DFT results

- B diffusion along the (11-21)[1-100] symmetric tilt grain boundary in hcp Ru: RPBE (remark: the same calculation in r2SCAN missed its lab check) B interstitial migration barrier along [1-100] 1.07 eV, B interstitial migration barrier along [11-2-6] 1.26 eV